{"formula": "monoclinic Co₃NiPt₂", "sg": "C2/m, monoclinic", "xc": "r2SCAN+rVV10", "density of states within about 0.2 eV of the Fermi level [states/eV per atom]": 0.896, "spin polarisation near the Fermi level [%]": -68.23, "largest spin moment on one atom [μB]": 2.071}
{"formula": "CsCl-type InPd", "case": "+3% biaxial strain in the (111) plane, other dimensions held", "xc": "PBEsol", "density of states within about 0.2 eV of the Fermi level [states/eV per atom]": 0.388, "mean Fermi velocity [10⁵ m/s]": 9.209, "energy relative to the unstrained cell [meV/atom]": 24.74, "mean in-plane stress, positive in tension [GPa]": 7.598}
{"formula": "Co3CuAl2", "sg": "P3m1", "case": "at 4.5 GPa", "xc": "GAM", "density of states within about 0.2 eV of the Fermi level [states/eV per atom]": 0.875, "spin polarisation near the Fermi level [%]": -62.21, "largest spin moment on one atom [μB]": 1.671}
{"formula": "Ta2W3Ru4", "sg": "P-3m1", "xc": "PBEsol", "density of states within about 0.2 eV of the Fermi level [states/eV per atom]": 1.137}
{"formula": "hexagonal SrP", "sg": "P6₃/mmc, hexagonal", "case": "started as NiAs type", "xc": "MS-PBEl", "density of states within about 0.2 eV of the Fermi level [states/eV per atom]": 1.092, "mean Fermi velocity [10⁵ m/s]": 3.193}
{"formula": "tetragonal InPt₆Cr", "sg": "P4/mmm, tetragonal", "xc": "PBEsol", "density of states within about 0.2 eV of the Fermi level [states/eV per atom]": 1.111, "spin polarisation near the Fermi level [%]": 47.07, "largest spin moment on one atom [μB]": 2.446, "orbital moment of the most magnetic element [μB]": 0.134}
{"formula": "orthorhombic tungsten silicide", "sg": "Cmcm, orthorhombic", "xc": "WC", "density of states within about 0.2 eV of the Fermi level [states/eV per atom]": 0.315}
{"formula": "rhombohedral MgIrSrBa", "sg": "R3m, rhombohedral", "case": "+2.4% biaxial strain in the (0001) plane, other dimensions held", "xc": "vdW-DF2", "density of states within about 0.2 eV of the Fermi level [states/eV per atom]": 0.699}
{"formula": "tetragonal Cr₄Ta₅", "sg": "I4/mmm, tetragonal", "xc": "BLYP", "density of states within about 0.2 eV of the Fermi level [states/eV per atom]": 0.813}
{"formula": "PbHgSe2", "sg": "Amm2", "case": "at 1 GPa", "xc": "r2SCAN+rVV10", "density of states within about 0.2 eV of the Fermi level [states/eV per atom]": 0.263, "mean Fermi velocity [10⁵ m/s]": 4.458}
{"formula": "Cd3Y4Fe2", "sg": "P2/m", "xc": "PBEsol", "density of states within about 0.2 eV of the Fermi level [states/eV per atom]": 0.890, "spin polarisation near the Fermi level [%]": -21.91, "largest spin moment on one atom [μB]": 1.492}
{"formula": "tetragonal PtLiBa", "sg": "P4/nmm, tetragonal", "xc": "BLYP", "remark": "doubtful", "density of states within about 0.2 eV of the Fermi level [states/eV per atom]": 0.508}
{"formula": "CoMnO2F2", "sg": "Cmmm", "case": "on the lattice of CrMnO2F2", "xc": "rVV10", "density of states within about 0.2 eV of the Fermi level [states/eV per atom]": 0.717, "spin polarisation near the Fermi level [%]": 11.84, "largest spin moment on one atom [μB]": 3.294}
{"formula": "MoNi7", "sg": "Fm-3m", "xc": "r2SCAN", "density of states within about 0.2 eV of the Fermi level [states/eV per atom]": 1.052, "spin polarisation near the Fermi level [%]": -32.98, "largest spin moment on one atom [μB]": 0.911}
{"formula": "tetragonal InPd₅Zr", "sg": "P4/mmm, tetragonal", "xc": "r2SCAN", "density of states within about 0.2 eV of the Fermi level [states/eV per atom]": 0.198, "shear modulus (Hill average) [GPa]": 56.22, "Young's modulus (Hill average) [GPa]": 149.3, "elastic constant C11 [GPa]": 198.6, "elastic constant C12 [GPa]": 119.8, "elastic constant C13 [GPa]": 122.3}
{"formula": "tetragonal Bi₃Zn₄K", "sg": "P4/mmm, tetragonal", "xc": "HSE06", "density of states within about 0.2 eV of the Fermi level [states/eV per atom]": 0.090}
{"formula": "Sc3Ag2", "sg": "I4/mmm", "xc": "HSE06", "density of states within about 0.2 eV of the Fermi level [states/eV per atom]": 0.576, "shear modulus (Hill average) [GPa]": 38.70, "Young's modulus (Hill average) [GPa]": 98.57, "elastic constant C11 [GPa]": 100.3, "elastic constant C12 [GPa]": 59.52, "elastic constant C13 [GPa]": 54.72}
{"formula": "Fe4Ni5", "sg": "I4/m", "xc": "PBEsol", "density of states within about 0.2 eV of the Fermi level [states/eV per atom]": 0.969, "spin polarisation near the Fermi level [%]": -59.65, "largest spin moment on one atom [μB]": 2.573}
{"formula": "rhombohedral Co₃MnHf₂", "sg": "R3̄m, rhombohedral", "xc": "HSE06", "density of states within about 0.2 eV of the Fermi level [states/eV per atom]": 0.425, "spin polarisation near the Fermi level [%]": -10.86, "largest spin moment on one atom [μB]": 3.241}
{"formula": "cubic Co₂Mg", "sg": "Fd3̄m, cubic", "case": "spins tetrahedral", "xc": "WC", "density of states within about 0.2 eV of the Fermi level [states/eV per atom]": 1.484, "largest spin moment on one atom [μB]": 0.654, "energy relative to the parallel start [meV per Co atom]": 87.44}
{"formula": "tetragonal Pt₃Ru", "sg": "P4/nmm, tetragonal", "case": "at 5 GPa", "xc": "revTPSS", "density of states within about 0.2 eV of the Fermi level [states/eV per atom]": 1.267}
{"formula": "ZrPdAuIn", "sg": "F-43m", "xc": "PBEsol", "density of states within about 0.2 eV of the Fermi level [states/eV per atom]": 0.435, "mean Fermi velocity [10⁵ m/s]": 5.798, "shear modulus (Hill average) [GPa]": 29.14, "Young's modulus (Hill average) [GPa]": 82.16, "elastic constant C11 [GPa]": 161.2, "elastic constant C12 [GPa]": 147.4}
{"formula": "monoclinic MnTiTe₄", "sg": "C2/m, monoclinic", "case": "at 8 GPa", "xc": "HSE06", "density of states within about 0.2 eV of the Fermi level [states/eV per atom]": 0.274, "spin polarisation near the Fermi level [%]": 50.82, "largest spin moment on one atom [μB]": 3.856}
{"formula": "B1 yttrium monotelluride", "xc": "r2SCAN+SOC", "density of states within about 0.2 eV of the Fermi level [states/eV per atom]": 0.571, "mean Fermi velocity [10⁵ m/s]": 7.953}